At the r2SCAN meta-GGA level, Ge on Si's site in TiSi2 (Cmcm) (the 4c Si site whose nearest neighbor is Si at 2.38 Å) (remark: not checked against measurements) shows a formation energy relative to the most stable Ge site in the extreme Ti-rich limit, where a native defect has zero formation energy of 0.00 eV, a formation energy relative to the most stable Ge site in the extreme Si-rich limit, where a native defect has zero formation energy of 0.00 eV and a defect formation energy relative to the lowest-energy Ge site, with chemical potentials halfway between their extremes of 0.00 eV.